Simulation summary

Compound; System; Method; Remark; Result
two-atom system of uncharged Fe and W in free space; classical trajectories on the repulsive branch of the lowest potential curve found, at the stated c.m. energy; scalar-relativistic r²SCAN; not checked against measurements; "cross section for momentum transfer at an energy of 100 eV 3.84 Å²; cross section for momentum transfer at an energy of 300 eV 2.57 Å²; cross section for momentum transfer at an energy of 1000 eV 1.53 Å²; cross section for momentum transfer at an energy of 3000 eV 0.854 Å²"
two-atom system of uncharged As and La in free space; classical trajectories on the repulsive branch of the lowest potential curve found, at the stated c.m. energy; scalar-relativistic LDA; not checked against measurements; "cross section for momentum transfer at an energy of 100 eV 5.13 Å²; cross section for momentum transfer at an energy of 300 eV 3.18 Å²; cross section for momentum transfer at an energy of 1000 eV 1.74 Å²; cross section for momentum transfer at an energy of 3000 eV 0.918 Å²"
an isolated pair of neutral Zr and I atoms; lowest electronic state found, classical scattering by the repulsive part of the potential, by centre-of-mass energy; scalar-relativistic CCSD(T); "not checked against measurements; less sure, as one determinant describes the pair poorly"; "cross section for momentum transfer at an energy of 100 eV 5.82 Å²; cross section for momentum transfer at an energy of 300 eV 3.57 Å²; cross section for momentum transfer at an energy of 1000 eV 1.91 Å²; cross section for momentum transfer at an energy of 3000 eV 1.03 Å²"
two-atom system of uncharged Zn and Cd in free space; classical trajectories on the repulsive branch of the lowest potential curve found, at the stated c.m. energy; scalar-relativistic Hartree-Fock; not checked against measurements; "cross section for momentum transfer at an energy of 100 eV 4.46 Å²; cross section for momentum transfer at an energy of 300 eV 2.83 Å²; cross section for momentum transfer at an energy of 1000 eV 1.51 Å²; cross section for momentum transfer at an energy of 3000 eV 0.809 Å²"
two-atom system of uncharged P and Ar in free space; classical trajectories on the repulsive branch of the lowest potential curve found, at the stated c.m. energy; scalar-relativistic CCSD(T); not checked against measurements; "cross section for momentum transfer at an energy of 100 eV 3.38 Å²; cross section for momentum transfer at an energy of 300 eV 1.86 Å²; cross section for momentum transfer at an energy of 1000 eV 0.797 Å²; cross section for momentum transfer at an energy of 3000 eV 0.340 Å²"
two-atom system of uncharged C and Cr in free space; classical trajectories on the repulsive branch of the lowest potential curve found, at the stated c.m. energy; scalar-relativistic ωB97M-V; not checked against measurements; "cross section for momentum transfer at an energy of 100 eV 1.83 Å²; cross section for momentum transfer at an energy of 300 eV 1.08 Å²; cross section for momentum transfer at an energy of 1000 eV 0.483 Å²; cross section for momentum transfer at an energy of 3000 eV 0.194 Å²"
two-atom system of uncharged Cr and Ba in free space; classical trajectories on the repulsive branch of the lowest potential curve found, at the stated c.m. energy; scalar-relativistic CCSD(T); "not checked against measurements; less sure, as one determinant describes the pair poorly"; "cross section for momentum transfer at an energy of 100 eV 4.49 Å²; cross section for momentum transfer at an energy of 300 eV 2.80 Å²; cross section for momentum transfer at an energy of 1000 eV 1.50 Å²; cross section for momentum transfer at an energy of 3000 eV 0.785 Å²"
two-atom system of uncharged Ni and As in free space; classical trajectories on the repulsive branch of the lowest potential curve found, at the stated c.m. energy; scalar-relativistic CCSD(T); not checked against measurements; cross section for momentum transfer at an energy of 100 eV 3.56 Å²
two-atom system of uncharged Al and Ru in free space; classical trajectories on the repulsive branch of the lowest potential curve found, at the stated c.m. energy; scalar-relativistic MP2; "not checked against measurements; less sure, as one determinant describes the pair poorly"; "cross section for momentum transfer at an energy of 300 eV 2.17 Å²; cross section for momentum transfer at an energy of 1000 eV 1.07 Å²; cross section for momentum transfer at an energy of 3000 eV 0.514 Å²"
two-atom system of uncharged Ga and Xe in free space; classical trajectories on the repulsive branch of the lowest potential curve found, at the stated c.m. energy; scalar-relativistic CCSD(T); not checked against measurements; "cross section for momentum transfer at an energy of 100 eV 4.89 Å²; cross section for momentum transfer at an energy of 300 eV 3.00 Å²"
two-atom system of uncharged Si and S in free space; classical trajectories on the repulsive branch of the lowest potential curve found, at the stated c.m. energy; scalar-relativistic CCSD(T); not checked against measurements; "cross section for momentum transfer at an energy of 100 eV 2.99 Å²; cross section for momentum transfer at an energy of 300 eV 1.59 Å²; cross section for momentum transfer at an energy of 1000 eV 0.724 Å²"
two-atom system of uncharged Ge and Sr in free space; classical trajectories on the repulsive branch of the lowest potential curve found, at the stated c.m. energy; scalar-relativistic r²SCAN; not checked against measurements; "cross section for momentum transfer at an energy of 100 eV 4.42 Å²; cross section for momentum transfer at an energy of 300 eV 2.66 Å²; cross section for momentum transfer at an energy of 1000 eV 1.43 Å²; cross section for momentum transfer at an energy of 3000 eV 0.757 Å²"
an isolated pair of neutral Cd and Ta atoms; lowest electronic state found, classical scattering by the repulsive part of the potential, by centre-of-mass energy; scalar-relativistic CCSD(T); not checked against measurements; "cross section for momentum transfer at an energy of 100 eV 5.30 Å²; cross section for momentum transfer at an energy of 300 eV 3.42 Å²"
two-atom system of uncharged B and Rb in free space; classical trajectories on the repulsive branch of the lowest potential curve found, at the stated c.m. energy; scalar-relativistic Hartree-Fock; not checked against measurements; "cross section for momentum transfer at an energy of 100 eV 2.60 Å²; cross section for momentum transfer at an energy of 300 eV 1.36 Å²; cross section for momentum transfer at an energy of 1000 eV 0.585 Å²; cross section for momentum transfer at an energy of 3000 eV 0.236 Å²"
two-atom system of uncharged Co and Zn in free space; classical trajectories on the repulsive branch of the lowest potential curve found, at the stated c.m. energy; scalar-relativistic ωB97M-V; not checked against measurements; "cross section for momentum transfer at an energy of 100 eV 3.48 Å²; cross section for momentum transfer at an energy of 300 eV 2.15 Å²; cross section for momentum transfer at an energy of 1000 eV 1.12 Å²; cross section for momentum transfer at an energy of 3000 eV 0.582 Å²"
two-atom system of uncharged Pb and Bi in free space; classical trajectories on the repulsive branch of the lowest potential curve found, at the stated c.m. energy; scalar-relativistic r²SCAN; not checked against measurements; "cross section for momentum transfer at an energy of 100 eV 6.45 Å²; cross section for momentum transfer at an energy of 300 eV 4.33 Å²; cross section for momentum transfer at an energy of 1000 eV 2.59 Å²; cross section for momentum transfer at an energy of 3000 eV 1.48 Å²"
two-atom system of uncharged Cr and In in free space; classical trajectories on the repulsive branch of the lowest potential curve found, at the stated c.m. energy; scalar-relativistic Hartree-Fock; not checked against measurements; "cross section for momentum transfer at an energy of 100 eV 4.58 Å²; cross section for momentum transfer at an energy of 300 eV 2.72 Å²; cross section for momentum transfer at an energy of 1000 eV 1.43 Å²; cross section for momentum transfer at an energy of 3000 eV 0.751 Å²"
two-atom system of uncharged H and P in free space; classical trajectories on the repulsive branch of the lowest potential curve found, at the stated c.m. energy; scalar-relativistic MP2; not checked against measurements; "cross section for momentum transfer at an energy of 100 eV 0.731 Å²; cross section for momentum transfer at an energy of 300 eV 0.268 Å²; cross section for momentum transfer at an energy of 1000 eV 0.0736 Å²; cross section for momentum transfer at an energy of 3000 eV 0.0186 Å²"
two-atom system of uncharged P and Pd in free space; classical trajectories on the repulsive branch of the lowest potential curve found, at the stated c.m. energy; scalar-relativistic r²SCAN; not checked against measurements; "cross section for momentum transfer at an energy of 100 eV 3.60 Å²; cross section for momentum transfer at an energy of 300 eV 2.30 Å²; cross section for momentum transfer at an energy of 1000 eV 1.19 Å²; cross section for momentum transfer at an energy of 3000 eV 0.575 Å²"
two-atom system of uncharged Rb and Te in free space; classical trajectories on the repulsive branch of the lowest potential curve found, at the stated c.m. energy; scalar-relativistic PBE0; not checked against measurements; "cross section for momentum transfer at an energy of 100 eV 5.63 Å²; cross section for momentum transfer at an energy of 300 eV 3.42 Å²; cross section for momentum transfer at an energy of 1000 eV 1.85 Å²; cross section for momentum transfer at an energy of 3000 eV 0.972 Å²"
two-atom system of uncharged Be and O in free space; classical trajectories on the repulsive branch of the lowest potential curve found, at the stated c.m. energy; scalar-relativistic Hartree-Fock; not checked against measurements; "cross section for momentum transfer at an energy of 100 eV 1.10 Å²; cross section for momentum transfer at an energy of 300 eV 0.463 Å²; cross section for momentum transfer at an energy of 1000 eV 0.160 Å²; cross section for momentum transfer at an energy of 3000 eV 0.0495 Å²"
two-atom system of uncharged He and Ge in free space; classical trajectories on the repulsive branch of the lowest potential curve found, at the stated c.m. energy; scalar-relativistic PBE0; not checked against measurements; "cross section for momentum transfer at an energy of 100 eV 1.34 Å²; cross section for momentum transfer at an energy of 300 eV 0.635 Å²; cross section for momentum transfer at an energy of 1000 eV 0.240 Å²; cross section for momentum transfer at an energy of 3000 eV 0.0871 Å²"
two-atom system of uncharged Y and In in free space; classical trajectories on the repulsive branch of the lowest potential curve found, at the stated c.m. energy; scalar-relativistic ωB97M-V; not checked against measurements; "cross section for momentum transfer at an energy of 100 eV 5.27 Å²; cross section for momentum transfer at an energy of 300 eV 3.25 Å²; cross section for momentum transfer at an energy of 1000 eV 1.83 Å²; cross section for momentum transfer at an energy of 3000 eV 0.968 Å²"
two-atom system of uncharged Ga and Rh in free space; classical trajectories on the repulsive branch of the lowest potential curve found, at the stated c.m. energy; scalar-relativistic ωB97M-V; not checked against measurements; "cross section for momentum transfer at an energy of 100 eV 4.26 Å²; cross section for momentum transfer at an energy of 300 eV 2.71 Å²; cross section for momentum transfer at an energy of 1000 eV 1.47 Å²; cross section for momentum transfer at an energy of 3000 eV 0.798 Å²"